Relaxed structures from a DFT study of these cases:
- the Al-Cl pair (Al on Ru's site and Cl off-centre on a vacant Ru site) in Ru (P63/mmc); 96-site supercell
- Al on Ru's site in Ru (P63/mmc); 96-site supercell
- Cl off-centre on a vacant Ru site in Ru (P63/mmc); 96-site supercell

They can include metastable forms, forms that only their symmetry keeps from distorting, and reference structures, such as a clean host or a free molecule. Many lattices were held, and may come from another functional. Learned potentials proposed many of the starting structures, and made any amorphous part.

A supercell with Cl in place of Ru (1 Cl and 95 Ru atoms), relaxed in r2SCAN:
96
Lattice="10.8325 0 0 -5.4162 9.3812 0 0 0 12.8055" pbc="T T T"
Cl 0 1.564 1.067
Ru 2.778 1.566 1.067
Ru 5.416 1.555 1.067
Ru 8.054 1.566 1.067
Ru 4.061 3.908 1.067
Ru 6.771 3.908 1.067
Ru -1.392 3.968 1.067
Ru 1.392 3.968 1.067
Ru -2.701 6.258 1.067
Ru 0 6.252 1.067
Ru 2.701 6.258 1.067
Ru 5.416 6.255 1.067
Ru -4.03 8.537 1.067
Ru 4.03 8.537 1.067
Ru -1.356 8.601 1.067
Ru 1.356 8.601 1.067
Ru 1.373 0.771 3.236
Ru 4.067 0.782 3.211
Ru 6.766 0.782 3.211
Ru 9.459 0.771 3.236
Ru 0 3.149 3.236
Ru 2.701 3.123 3.197
Ru 5.416 3.129 3.208
Ru 8.132 3.123 3.197
Ru -1.357 5.476 3.211
Ru 1.357 5.476 3.211
Ru 4.064 5.472 3.208
Ru 6.769 5.472 3.208
Ru -2.706 7.813 3.211
Ru 0 7.818 3.206
Ru 2.706 7.813 3.211
Ru 5.416 7.826 3.197
Ru 0 1.564 5.331
Ru 2.712 1.564 5.338
Ru 5.416 1.564 5.344
Ru 8.12 1.564 5.338
Ru -1.357 3.912 5.338
Ru 1.357 3.912 5.338
Ru 4.059 3.907 5.337
Ru 6.774 3.907 5.337
Ru -2.709 6.254 5.344
Ru 0 6.255 5.337
Ru 2.709 6.254 5.344
Ru 5.416 6.258 5.337
Ru -4.061 8.595 5.338
Ru -1.353 8.599 5.337
Ru 1.353 8.599 5.337
Ru 4.061 8.595 5.338
Ru 1.357 0.78 7.47
Ru 4.064 0.781 7.47
Ru 6.769 0.781 7.47
Ru 9.475 0.78 7.47
Ru 0 3.131 7.47
Ru 2.705 3.125 7.47
Ru 5.416 3.13 7.47
Ru 8.127 3.125 7.47
Ru -1.354 5.474 7.47
Ru 1.354 5.474 7.47
Ru 4.064 5.471 7.47
Ru 6.768 5.471 7.47
Ru -2.707 7.816 7.47
Ru 0 7.818 7.47
Ru 2.707 7.816 7.47
Ru 5.416 7.821 7.47
Ru 0 1.564 9.608
Ru 2.712 1.564 9.602
Ru 5.416 1.564 9.596
Ru 8.12 1.564 9.602
Ru -1.357 3.912 9.602
Ru 1.357 3.912 9.602
Ru 4.059 3.907 9.602
Ru 6.774 3.907 9.602
Ru -2.709 6.254 9.596
Ru 0 6.255 9.603
Ru 2.709 6.254 9.596
Ru 5.416 6.258 9.602
Ru -4.061 8.595 9.602
Ru -1.353 8.599 9.603
Ru 1.353 8.599 9.603
Ru 4.061 8.595 9.602
Ru 1.373 0.771 11.704
Ru 4.067 0.782 11.729
Ru 6.766 0.782 11.729
Ru 9.459 0.771 11.704
Ru 0 3.149 11.704
Ru 2.701 3.123 11.743
Ru 5.416 3.129 11.732
Ru 8.132 3.123 11.743
Ru -1.357 5.476 11.729
Ru 1.357 5.476 11.729
Ru 4.064 5.472 11.732
Ru 6.769 5.472 11.732
Ru -2.706 7.813 11.729
Ru 0 7.818 11.734
Ru 2.706 7.813 11.729
Ru 5.416 7.826 11.743

A supercell with Cl in place of Ru (1 Cl and 95 Ru atoms), relaxed in r2SCAN:
96
Lattice="10.8325 0 0 -5.4162 9.3812 0 0 0 12.8055" pbc="T T T"
Cl 0 1.564 0.518
Ru 2.772 1.566 1.085
Ru 5.416 1.557 1.064
Ru 8.061 1.566 1.085
Ru 4.061 3.908 1.071
Ru 6.771 3.908 1.071
Ru -1.388 3.963 1.085
Ru 1.388 3.963 1.085
Ru -2.702 6.257 1.064
Ru 0 6.25 1.069
Ru 2.702 6.257 1.064
Ru 5.416 6.255 1.071
Ru -4.032 8.543 1.085
Ru 4.032 8.543 1.085
Ru -1.357 8.601 1.069
Ru 1.357 8.601 1.069
Ru 1.355 0.781 3.235
Ru 4.068 0.781 3.211
Ru 6.764 0.781 3.211
Ru 9.477 0.781 3.235
Ru 0 3.128 3.235
Ru 2.698 3.121 3.195
Ru 5.416 3.129 3.209
Ru 8.134 3.121 3.195
Ru -1.357 5.478 3.211
Ru 1.357 5.478 3.211
Ru 4.064 5.472 3.209
Ru 6.769 5.472 3.209
Ru -2.705 7.813 3.211
Ru 0 7.818 3.203
Ru 2.705 7.813 3.211
Ru 5.416 7.829 3.195
Ru 0 1.564 5.315
Ru 2.711 1.562 5.339
Ru 5.416 1.565 5.341
Ru 8.122 1.562 5.339
Ru -1.354 3.912 5.339
Ru 1.354 3.912 5.339
Ru 4.061 3.908 5.334
Ru 6.771 3.908 5.334
Ru -2.709 6.254 5.341
Ru 0 6.253 5.335
Ru 2.709 6.254 5.341
Ru 5.416 6.255 5.334
Ru -4.059 8.598 5.339
Ru -1.355 8.6 5.335
Ru 1.355 8.6 5.335
Ru 4.059 8.598 5.339
Ru 1.357 0.78 7.466
Ru 4.064 0.781 7.472
Ru 6.769 0.781 7.472
Ru 9.475 0.78 7.466
Ru 0 3.131 7.466
Ru 2.708 3.127 7.453
Ru 5.416 3.129 7.471
Ru 8.125 3.127 7.453
Ru -1.354 5.474 7.472
Ru 1.354 5.474 7.472
Ru 4.064 5.471 7.471
Ru 6.768 5.471 7.471
Ru -2.707 7.817 7.472
Ru 0 7.818 7.467
Ru 2.707 7.817 7.472
Ru 5.416 7.818 7.453
Ru 0 1.564 9.58
Ru 2.714 1.567 9.599
Ru 5.416 1.565 9.598
Ru 8.118 1.567 9.599
Ru -1.36 3.913 9.599
Ru 1.36 3.913 9.599
Ru 4.06 3.907 9.6
Ru 6.773 3.907 9.6
Ru -2.709 6.253 9.598
Ru 0 6.258 9.601
Ru 2.709 6.253 9.598
Ru 5.416 6.257 9.6
Ru -4.062 8.592 9.599
Ru -1.351 8.598 9.601
Ru 1.351 8.598 9.601
Ru 4.062 8.592 9.599
Ru 1.418 0.745 11.704
Ru 9.414 0.745 11.704
Ru 4.063 0.781 11.731
Ru 6.769 0.781 11.731
Ru 2.713 3.13 11.742
Ru 5.416 3.129 11.734
Ru 8.12 3.13 11.742
Ru 0 3.201 11.704
Ru -1.354 5.474 11.731
Ru 1.354 5.474 11.731
Ru 4.064 5.471 11.734
Ru 6.769 5.471 11.734
Ru -2.707 7.817 11.731
Ru 0 7.818 11.735
Ru 2.707 7.817 11.731
Ru 5.416 7.812 11.742

A supercell with interstitial Cl (1 Cl and 96 Ru atoms), relaxed in r2SCAN:
97
Lattice="10.8325 0 0 -5.4162 9.3812 0 0 0 12.8055" pbc="T T T"
Ru 5.213 1.446 0.958
Ru 8.328 1.446 0.958
Ru -1.316 3.931 1.04
Ru 4.024 3.931 1.04
Ru 6.77 4.144 0.958
Ru 1.354 8.555 1.04
Ru 0.011 1.553 1.062
Ru 2.697 1.553 1.062
Ru 1.354 3.902 1.065
Ru -2.712 6.269 1.062
Ru -0.006 6.257 1.065
Ru 2.714 6.257 1.065
Ru 5.42 6.269 1.062
Ru -4.062 8.599 1.064
Ru -1.369 8.595 1.062
Ru 4.077 8.595 1.062
Cl 6.77 2.345 2.134
Ru 1.354 0.788 3.204
Ru 4.024 0.76 3.229
Ru 9.517 0.76 3.229
Ru 0.011 3.138 3.207
Ru 2.697 3.138 3.207
Ru -1.339 5.477 3.207
Ru 1.354 5.472 3.204
Ru 4.047 5.477 3.207
Ru 6.77 5.517 3.229
Ru -2.702 7.814 3.204
Ru 0.004 7.802 3.207
Ru 2.705 7.802 3.207
Ru 5.411 7.814 3.204
Ru 6.77 0.547 3.311
Ru 5.213 3.245 3.311
Ru 8.328 3.245 3.311
Ru 0.008 1.563 5.345
Ru 2.7 1.563 5.345
Ru -2.705 6.261 5.345
Ru 5.413 6.261 5.345
Ru -4.062 8.599 5.323
Ru -1.359 8.593 5.345
Ru 4.067 8.593 5.345
Ru 5.407 1.558 5.366
Ru 8.134 1.558 5.366
Ru -1.322 3.927 5.406
Ru 1.354 3.911 5.35
Ru 4.03 3.927 5.406
Ru 6.77 3.92 5.366
Ru 0.002 6.253 5.35
Ru 2.706 6.253 5.35
Ru 1.354 8.563 5.406
Ru 1.354 0.778 7.467
Ru 4.056 0.778 7.468
Ru 6.77 0.781 7.475
Ru 9.484 0.778 7.468
Ru 0.01 3.126 7.479
Ru 2.698 3.126 7.479
Ru 5.415 3.128 7.475
Ru 8.125 3.128 7.475
Ru -1.35 5.481 7.479
Ru 1.354 5.472 7.477
Ru 4.058 5.481 7.479
Ru 6.77 5.479 7.468
Ru -2.711 7.82 7.467
Ru -0.006 7.81 7.479
Ru 2.714 7.81 7.479
Ru 5.42 7.82 7.467
Ru 0.01 1.565 9.595
Ru 2.698 1.565 9.595
Ru 5.415 1.563 9.599
Ru 8.125 1.563 9.599
Ru -1.348 3.912 9.606
Ru 1.354 3.913 9.607
Ru 4.056 3.912 9.606
Ru 6.77 3.91 9.599
Ru -2.702 6.262 9.595
Ru 0.003 6.252 9.607
Ru 2.705 6.252 9.607
Ru 5.41 6.262 9.595
Ru -4.062 8.599 9.597
Ru -1.358 8.59 9.595
Ru 1.354 8.592 9.606
Ru 4.066 8.59 9.595
Ru 1.354 0.78 11.724
Ru 4.03 0.763 11.668
Ru 6.77 0.771 11.708
Ru 9.51 0.763 11.668
Ru 0.008 3.128 11.729
Ru 2.7 3.128 11.729
Ru 5.407 3.133 11.708
Ru 8.134 3.133 11.708
Ru -1.35 5.479 11.729
Ru 4.058 5.479 11.729
Ru 6.77 5.509 11.668
Ru -2.71 7.819 11.724
Ru -0.003 7.81 11.729
Ru 2.712 7.81 11.729
Ru 5.418 7.819 11.724
Ru 1.354 5.472 11.751

A supercell with interstitial Cl (1 Cl and 96 Ru atoms), relaxed in r2SCAN:
97
Lattice="10.8325 0 0 -5.4162 9.3812 0 0 0 12.8055" pbc="T T T"
Ru 1.354 3.924 1.048
Ru -1.341 8.592 1.048
Ru 4.049 8.592 1.048
Ru -0.005 1.566 1.071
Ru 2.713 1.566 1.071
Ru 5.432 1.571 1.058
Ru 8.109 1.571 1.058
Ru -1.369 3.919 1.058
Ru 4.077 3.919 1.058
Ru 6.77 3.909 1.059
Ru -2.707 6.237 1.058
Ru 5.415 6.237 1.058
Ru 0.002 6.255 1.06
Ru 2.706 6.255 1.06
Ru -4.062 8.594 1.071
Ru 1.354 8.597 1.06
Ru 4.113 0.752 3.134
Ru 9.428 0.752 3.134
Ru 0.001 3.186 3.134
Ru 2.707 3.186 3.134
Ru -2.657 7.789 3.134
Ru 5.365 7.789 3.134
Ru 1.354 0.782 3.178
Ru 6.77 0.777 3.183
Ru 5.427 3.133 3.195
Ru 8.114 3.133 3.195
Ru -1.35 5.475 3.183
Ru 1.354 5.473 3.188
Ru 4.058 5.475 3.183
Ru 6.77 5.46 3.195
Ru 0.001 7.817 3.188
Ru 2.708 7.817 3.188
Ru -0.291 1.731 5.149
Ru 2.999 1.731 5.149
Ru -4.062 8.264 5.149
Ru 5.464 1.539 5.336
Ru 8.077 1.539 5.336
Ru 1.354 3.909 5.326
Ru 6.77 3.909 5.338
Ru -1.356 3.962 5.336
Ru 4.064 3.962 5.336
Ru -2.663 6.226 5.336
Ru -0.008 6.25 5.337
Ru 2.716 6.25 5.337
Ru 5.371 6.226 5.336
Ru -1.354 8.6 5.326
Ru 1.354 8.608 5.337
Ru 4.062 8.6 5.326
Cl 1.354 0.782 5.962
Ru 4.071 0.794 7.499
Ru 6.77 0.782 7.478
Ru 9.469 0.794 7.499
Ru -0.015 3.129 7.499
Ru 2.723 3.129 7.499
Ru 5.411 3.124 7.466
Ru 8.129 3.124 7.466
Ru -1.354 5.472 7.478
Ru 1.354 5.465 7.469
Ru 4.062 5.472 7.478
Ru 6.77 5.478 7.466
Ru -2.714 7.804 7.499
Ru -0.007 7.822 7.469
Ru 2.715 7.822 7.469
Ru 5.422 7.804 7.499
Ru 1.354 0.782 8.006
Ru 5.421 1.559 9.609
Ru 8.12 1.559 9.609
Ru -1.353 3.915 9.609
Ru 1.354 3.912 9.615
Ru 4.061 3.915 9.609
Ru 6.77 3.909 9.585
Ru -2.702 6.252 9.609
Ru 0.002 6.256 9.596
Ru 2.706 6.256 9.596
Ru 5.41 6.252 9.609
Ru -1.352 8.598 9.615
Ru 1.354 8.597 9.596
Ru 4.06 8.598 9.615
Ru -0.106 1.624 9.736
Ru 2.814 1.624 9.736
Ru -4.062 8.478 9.736
Ru 1.354 0.782 11.748
Ru 6.77 0.78 11.734
Ru 5.421 3.13 11.727
Ru 8.119 3.13 11.727
Ru -1.352 5.473 11.734
Ru 1.354 5.476 11.737
Ru 4.06 5.473 11.734
Ru 6.77 5.467 11.727
Ru 0.003 7.816 11.737
Ru 2.705 7.816 11.737
Ru 4.086 0.772 11.766
Ru 9.454 0.772 11.766
Ru -0.004 3.153 11.766
Ru 2.712 3.153 11.766
Ru -2.688 7.801 11.766
Ru 5.396 7.801 11.766

A supercell with Al in place of Ru and Cl in place of Ru (1 Al, 1 Cl and 94 Ru atoms), relaxed in r2SCAN:
96
Lattice="10.8325 0 0 -5.4162 9.3812 0 0 0 12.8055" pbc="T T T"
Ru 2.733 1.561 1.028
Ru -4.047 8.579 1.028
Al -0.007 1.568 1.065
Ru 5.424 1.56 1.06
Ru 8.1 1.574 1.054
Ru -1.375 3.925 1.054
Ru 1.369 3.908 1.074
Ru 4.065 3.911 1.056
Ru 6.776 3.906 1.067
Ru -2.701 6.249 1.06
Ru 0.006 6.247 1.058
Ru 2.706 6.255 1.062
Ru 5.416 6.25 1.056
Ru -1.367 8.607 1.073
Ru 1.363 8.598 1.058
Ru 4.07 8.587 1.074
Ru 4.129 0.777 3.186
Ru 6.774 0.791 3.204
Ru 9.415 0.782 3.214
Ru 5.411 3.126 3.204
Ru 8.131 3.123 3.2
Ru -0.032 3.182 3.214
Ru 2.744 3.185 3.182
Ru -1.36 5.465 3.204
Ru 1.357 5.474 3.201
Ru 4.067 5.469 3.204
Ru 6.768 5.477 3.204
Ru -2.67 7.763 3.186
Ru 0 7.817 3.197
Ru 2.708 7.814 3.201
Ru 5.384 7.757 3.182
Cl 1.338 0.791 3.724
Ru 5.416 1.566 5.347
Ru 1.356 3.916 5.328
Ru 4.058 3.911 5.346
Ru 6.77 3.909 5.337
Ru -2.71 6.253 5.347
Ru -0.001 6.257 5.336
Ru 2.707 6.255 5.343
Ru 5.412 6.257 5.346
Ru -1.35 8.597 5.327
Ru 1.351 8.598 5.336
Ru 4.057 8.594 5.328
Ru -0.067 1.602 5.385
Ru 2.764 1.601 5.361
Ru 8.112 1.569 5.355
Ru -1.365 3.917 5.355
Ru -4.066 8.532 5.361
Ru 1.351 0.783 7.485
Ru 4.065 0.78 7.471
Ru 6.765 0.781 7.476
Ru 9.468 0.774 7.479
Ru 0.001 3.14 7.479
Ru 2.705 3.134 7.483
Ru 5.418 3.13 7.474
Ru 8.121 3.129 7.473
Ru -1.356 5.477 7.476
Ru 1.353 5.473 7.47
Ru 4.06 5.474 7.478
Ru 6.769 5.469 7.474
Ru -2.705 7.816 7.471
Ru -0.005 7.82 7.474
Ru 2.707 7.819 7.47
Ru 5.409 7.817 7.483
Ru -0.001 1.564 9.622
Ru 2.716 1.569 9.6
Ru 5.418 1.564 9.6
Ru 8.118 1.566 9.599
Ru -1.359 3.913 9.599
Ru 1.359 3.914 9.607
Ru 4.062 3.908 9.607
Ru 6.773 3.907 9.608
Ru -2.708 6.253 9.6
Ru 0.002 6.256 9.605
Ru 2.706 6.256 9.6
Ru 5.417 6.255 9.607
Ru -4.063 8.59 9.6
Ru -1.354 8.599 9.623
Ru 1.354 8.597 9.605
Ru 4.06 8.593 9.607
Ru 1.353 0.782 11.716
Ru 4.067 0.782 11.731
Ru 6.77 0.781 11.731
Ru 9.477 0.782 11.711
Ru -0.001 3.129 11.711
Ru 2.709 3.127 11.74
Ru 5.418 3.125 11.739
Ru 8.127 3.126 11.741
Ru -1.353 5.473 11.731
Ru 1.36 5.469 11.738
Ru 4.061 5.473 11.732
Ru 6.773 5.472 11.739
Ru -2.706 7.813 11.731
Ru 0.002 7.817 11.742
Ru 2.714 7.814 11.738
Ru 5.417 7.817 11.74

A supercell with Al in place of Ru and Cl in place of Ru (1 Al, 1 Cl and 94 Ru atoms), relaxed in r2SCAN:
96
Lattice="10.8325 0 0 -5.4162 9.3812 0 0 0 12.8055" pbc="T T T"
Cl 4.058 8.554 0.531
Al 0.025 1.642 1.088
Ru 2.725 1.578 1.071
Ru 5.411 1.558 1.071
Ru 8.087 1.616 1.081
Ru -1.371 3.927 1.069
Ru 1.383 3.947 1.066
Ru 4.055 3.909 1.071
Ru 6.783 3.911 1.064
Ru 2.677 6.197 1.086
Ru 5.45 6.201 1.083
Ru -2.702 6.254 1.07
Ru 0.007 6.251 1.069
Ru -3.987 8.572 1.082
Ru -1.359 8.593 1.064
Ru 1.287 8.602 1.085
Ru 1.331 0.771 3.204
Ru 4.058 0.783 3.212
Ru 6.78 0.78 3.195
Ru 0.007 3.137 3.233
Ru 2.708 3.127 3.208
Ru 5.415 3.126 3.209
Ru 8.123 3.132 3.208
Ru -1.355 5.472 3.207
Ru 1.354 5.469 3.215
Ru 4.062 5.482 3.196
Ru 6.774 5.468 3.212
Ru -2.701 7.814 3.217
Ru -0.007 7.819 3.211
Ru 2.708 7.816 3.238
Ru 5.416 7.825 3.235
Ru 9.461 0.791 3.261
Ru -0.001 1.566 5.333
Ru 2.71 1.565 5.336
Ru 5.415 1.563 5.337
Ru 8.119 1.567 5.343
Ru -1.359 3.914 5.345
Ru 1.358 3.914 5.346
Ru 4.059 3.909 5.331
Ru 6.771 3.907 5.339
Ru -2.71 6.254 5.339
Ru 0.001 6.255 5.335
Ru 2.703 6.254 5.341
Ru 5.42 6.258 5.334
Ru -4.06 8.595 5.335
Ru -1.354 8.603 5.34
Ru 1.351 8.598 5.342
Ru 4.063 8.595 5.325
Ru 1.352 0.779 7.454
Ru 4.061 0.785 7.47
Ru 6.766 0.783 7.456
Ru 9.481 0.786 7.469
Ru 0 3.128 7.472
Ru 2.708 3.125 7.47
Ru 5.412 3.126 7.471
Ru 8.126 3.129 7.473
Ru -1.355 5.474 7.468
Ru 1.356 5.474 7.473
Ru 4.063 5.472 7.453
Ru 6.771 5.471 7.471
Ru -2.705 7.816 7.471
Ru -0.002 7.818 7.473
Ru 2.705 7.815 7.466
Ru 5.423 7.82 7.465
Ru 0.004 1.566 9.615
Ru 2.709 1.564 9.599
Ru 5.418 1.562 9.598
Ru 8.117 1.566 9.595
Ru -1.358 3.915 9.595
Ru 1.36 3.912 9.595
Ru 4.059 3.91 9.602
Ru 6.773 3.904 9.599
Ru 2.709 6.248 9.596
Ru 5.419 6.247 9.598
Ru -2.704 6.251 9.597
Ru -0.002 6.252 9.602
Ru -4.054 8.599 9.598
Ru -1.353 8.603 9.597
Ru 1.348 8.602 9.601
Ru 4.066 8.595 9.579
Ru 1.353 0.779 11.731
Ru 4.061 0.784 11.731
Ru 6.766 0.788 11.745
Ru 9.471 0.849 11.7
Ru 0.005 3.137 11.711
Ru 2.711 3.125 11.737
Ru 5.416 3.126 11.732
Ru 8.128 3.124 11.735
Ru -1.354 5.472 11.732
Ru 1.359 5.47 11.728
Ru 4.063 5.465 11.74
Ru 6.775 5.469 11.726
Ru -2.706 7.817 11.725
Ru 0 7.819 11.73
Ru 2.647 7.784 11.698
Ru 5.485 7.784 11.698

A supercell with Al in place of Ru and Cl in place of Ru (1 Al, 1 Cl and 94 Ru atoms), relaxed in r2SCAN:
96
Lattice="10.8325 0 0 -5.4162 9.3812 0 0 0 12.8055" pbc="T T T"
Ru 8.117 1.508 1.038
Ru -1.31 3.943 1.038
Ru 6.705 3.946 1.026
Al 0.017 1.554 1.065
Ru 2.728 1.571 1.064
Ru 5.413 1.556 1.072
Ru 1.37 3.921 1.059
Ru 4.056 3.905 1.061
Ru -2.703 6.261 1.072
Ru 0.003 6.252 1.059
Ru 2.707 6.255 1.062
Ru 5.417 6.261 1.061
Ru -4.059 8.578 1.064
Ru -1.359 8.602 1.064
Ru 1.357 8.598 1.059
Ru 4.06 8.579 1.059
Cl 8.085 3.15 2.658
Ru 6.745 0.73 3.221
Ru 9.518 0.715 3.246
Ru 1.353 0.782 3.226
Ru 4.065 0.782 3.206
Ru 0.078 3.127 3.246
Ru 2.707 3.137 3.199
Ru 5.353 3.124 3.221
Ru -1.322 5.52 3.221
Ru 1.354 5.47 3.204
Ru 4.068 5.469 3.205
Ru 6.741 5.529 3.221
Ru -2.707 7.815 3.206
Ru 0.004 7.815 3.199
Ru 2.71 7.819 3.204
Ru 5.407 7.814 3.199
Ru -0.007 1.568 5.322
Ru 2.712 1.564 5.346
Ru 5.426 1.569 5.333
Ru 1.363 3.916 5.348
Ru 4.052 3.908 5.344
Ru -2.708 6.243 5.333
Ru 0.004 6.262 5.343
Ru 2.708 6.254 5.34
Ru 5.412 6.263 5.344
Ru -4.061 8.596 5.346
Ru -1.358 8.601 5.34
Ru 1.349 8.592 5.343
Ru 4.06 8.588 5.348
Ru 8.121 1.566 5.364
Ru -1.358 3.91 5.364
Ru 6.77 3.909 5.369
Ru 1.351 0.784 7.469
Ru 4.064 0.783 7.468
Ru 6.769 0.779 7.471
Ru 9.477 0.78 7.473
Ru 0.001 3.129 7.473
Ru 2.704 3.126 7.475
Ru 5.412 3.13 7.474
Ru 8.126 3.126 7.452
Ru -1.353 5.474 7.471
Ru 1.353 5.475 7.47
Ru 4.062 5.472 7.47
Ru 6.766 5.474 7.474
Ru -2.708 7.815 7.468
Ru -0.004 7.82 7.476
Ru 2.705 7.818 7.47
Ru 5.415 7.822 7.475
Ru 0 1.564 9.604
Ru 2.713 1.565 9.601
Ru 5.417 1.563 9.586
Ru 8.118 1.562 9.597
Ru -1.356 3.915 9.597
Ru 1.358 3.914 9.603
Ru 4.057 3.909 9.608
Ru 6.77 3.909 9.6
Ru -2.707 6.254 9.586
Ru -0.001 6.256 9.609
Ru 2.708 6.254 9.598
Ru 5.414 6.259 9.608
Ru -4.061 8.595 9.601
Ru -1.358 8.602 9.608
Ru 1.352 8.599 9.609
Ru 4.059 8.594 9.603
Ru 1.354 0.782 11.712
Ru 4.066 0.784 11.732
Ru 6.766 0.779 11.734
Ru 9.482 0.778 11.708
Ru 0.005 3.126 11.708
Ru 2.708 3.126 11.733
Ru 5.41 3.123 11.731
Ru 8.126 3.126 11.716
Ru -1.354 5.478 11.734
Ru 1.359 5.475 11.732
Ru 4.06 5.474 11.734
Ru 6.771 5.479 11.731
Ru -2.708 7.813 11.732
Ru -0.002 7.819 11.733
Ru 2.708 7.812 11.732
Ru 5.417 7.818 11.733

A supercell with Al in place of Ru and Cl in place of Ru (1 Al, 1 Cl and 94 Ru atoms), relaxed in r2SCAN:
96
Lattice="10.8325 0 0 -5.4162 9.3812 0 0 0 12.8055" pbc="T T T"
Al 0 1.564 1.072
Ru 2.739 1.578 1.059
Ru 5.416 1.561 1.062
Ru 8.093 1.578 1.059
Ru -1.382 3.929 1.059
Ru 1.382 3.929 1.059
Ru 4.056 3.905 1.061
Ru 6.777 3.905 1.061
Ru -2.706 6.256 1.062
Ru 0 6.253 1.063
Ru 2.706 6.256 1.062
Ru 5.416 6.262 1.061
Ru -4.059 8.565 1.059
Ru -1.355 8.6 1.063
Ru 1.355 8.6 1.063
Ru 4.059 8.565 1.059
Ru 1.417 0.746 3.179
Ru 9.416 0.746 3.179
Ru 4.063 0.782 3.197
Ru 6.77 0.782 3.197
Ru 2.712 3.129 3.203
Ru 5.416 3.129 3.198
Ru 8.12 3.129 3.203
Ru 0 3.199 3.179
Ru -1.354 5.473 3.197
Ru 1.354 5.473 3.197
Ru 4.063 5.472 3.198
Ru 6.769 5.472 3.198
Ru -2.708 7.817 3.197
Ru 0 7.818 3.199
Ru 2.708 7.817 3.197
Ru 5.416 7.813 3.203
Cl 0 1.564 4.756
Ru 5.416 1.557 5.335
Ru 4.058 3.906 5.337
Ru 6.774 3.906 5.337
Ru 0 6.249 5.336
Ru -2.702 6.257 5.335
Ru 2.702 6.257 5.335
Ru 5.416 6.259 5.337
Ru -1.358 8.602 5.336
Ru 1.358 8.602 5.336
Ru 2.774 1.571 5.357
Ru 8.058 1.571 5.357
Ru -1.393 3.962 5.357
Ru 1.393 3.962 5.357
Ru -4.036 8.539 5.357
Ru 4.036 8.539 5.357
Ru 1.352 0.783 7.503
Ru 4.07 0.78 7.478
Ru 6.762 0.78 7.478
Ru 9.481 0.783 7.503
Ru 0 3.125 7.503
Ru 2.698 3.121 7.471
Ru 5.416 3.129 7.478
Ru 8.135 3.121 7.471
Ru -1.357 5.48 7.478
Ru 1.357 5.48 7.478
Ru 4.064 5.472 7.478
Ru 6.769 5.472 7.478
Ru -2.702 7.811 7.478
Ru 0 7.818 7.471
Ru 2.702 7.811 7.478
Ru 5.416 7.83 7.471
Ru 0 1.564 9.601
Ru 2.715 1.562 9.602
Ru 5.416 1.565 9.607
Ru 8.118 1.562 9.602
Ru -1.356 3.915 9.602
Ru 1.356 3.915 9.602
Ru 4.059 3.907 9.605
Ru 6.773 3.907 9.605
Ru -2.709 6.254 9.607
Ru 0 6.255 9.606
Ru 2.709 6.254 9.607
Ru 5.416 6.257 9.605
Ru -4.057 8.595 9.602
Ru -1.353 8.599 9.606
Ru 1.353 8.599 9.606
Ru 4.057 8.595 9.602
Ru 1.355 0.781 11.717
Ru 4.064 0.782 11.737
Ru 6.768 0.782 11.737
Ru 9.478 0.781 11.717
Ru 0 3.128 11.717
Ru 2.706 3.126 11.725
Ru 5.416 3.128 11.737
Ru 8.126 3.126 11.725
Ru -1.355 5.474 11.737
Ru 1.355 5.474 11.737
Ru 4.063 5.472 11.737
Ru 6.769 5.472 11.737
Ru -2.707 7.816 11.737
Ru 0 7.818 11.737
Ru 2.707 7.816 11.737
Ru 5.416 7.82 11.725

A supercell with Al in place of Ru and Cl in place of Ru (1 Al, 1 Cl and 94 Ru atoms), relaxed in r2SCAN:
96
Lattice="10.8325 0 0 -5.4162 9.3812 0 0 0 12.8055" pbc="T T T"
Cl -1.382 8.616 0.523
Al -0.013 1.571 1.072
Ru 2.687 1.613 1.082
Ru 5.45 1.615 1.086
Ru 8.111 1.572 1.069
Ru -1.368 3.916 1.069
Ru 1.381 3.927 1.065
Ru 4.062 3.904 1.07
Ru 6.775 3.906 1.065
Ru -2.736 6.199 1.086
Ru 0.031 6.192 1.085
Ru 2.703 6.257 1.069
Ru 5.42 6.256 1.07
Ru -4.115 8.594 1.082
Ru 1.423 8.603 1.085
Ru 4.06 8.568 1.065
Ru 1.366 0.775 3.218
Ru 4.065 0.783 3.239
Ru 6.762 0.777 3.197
Ru 9.477 0.781 3.232
Ru 0 3.129 3.232
Ru 2.706 3.128 3.208
Ru 5.421 3.13 3.214
Ru 8.13 3.124 3.208
Ru -1.354 5.482 3.197
Ru 1.361 5.467 3.214
Ru 4.061 5.473 3.206
Ru 6.77 5.466 3.214
Ru -2.707 7.815 3.239
Ru 0.003 7.816 3.233
Ru 2.716 7.814 3.214
Ru 5.414 7.819 3.208
Ru 0.001 1.563 5.326
Ru 2.715 1.569 5.344
Ru 5.415 1.566 5.342
Ru 8.12 1.564 5.338
Ru -1.357 3.913 5.338
Ru 1.359 3.912 5.345
Ru 4.06 3.906 5.334
Ru 6.775 3.906 5.34
Ru -2.711 6.254 5.342
Ru 0.002 6.254 5.337
Ru 2.707 6.255 5.339
Ru 5.417 6.258 5.334
Ru -4.064 8.591 5.344
Ru -1.354 8.599 5.316
Ru 1.356 8.598 5.337
Ru 4.062 8.593 5.345
Ru 1.352 0.783 7.454
Ru 4.063 0.787 7.466
Ru 6.767 0.782 7.455
Ru 9.478 0.785 7.47
Ru -0.003 3.126 7.47
Ru 2.706 3.128 7.472
Ru 5.416 3.13 7.472
Ru 8.128 3.125 7.47
Ru -1.356 5.475 7.455
Ru 1.354 5.475 7.473
Ru 4.061 5.473 7.468
Ru 6.768 5.471 7.472
Ru -2.712 7.815 7.466
Ru 0.003 7.816 7.467
Ru 2.706 7.817 7.473
Ru 5.414 7.819 7.472
Ru 0.001 1.563 9.608
Ru 2.705 1.571 9.591
Ru 5.42 1.57 9.595
Ru 8.116 1.564 9.597
Ru -1.358 3.916 9.597
Ru 1.357 3.912 9.595
Ru 4.058 3.912 9.603
Ru 6.774 3.907 9.598
Ru -2.712 6.248 9.595
Ru -0.002 6.25 9.603
Ru 2.709 6.254 9.598
Ru 5.412 6.256 9.603
Ru -4.071 8.599 9.591
Ru -1.355 8.6 9.582
Ru 1.357 8.603 9.603
Ru 4.06 8.595 9.595
Ru 1.346 0.786 11.727
Ru 6.773 0.787 11.74
Ru 9.475 0.782 11.709
Ru 4.061 0.857 11.695
Ru -0.001 3.13 11.709
Ru 2.706 3.126 11.736
Ru 5.417 3.129 11.728
Ru 8.127 3.125 11.733
Ru -1.357 5.468 11.74
Ru 1.356 5.473 11.729
Ru 4.058 5.475 11.733
Ru 6.769 5.47 11.728
Ru -2.773 7.781 11.695
Ru 0.058 7.784 11.711
Ru 2.709 7.816 11.729
Ru 5.416 7.82 11.736
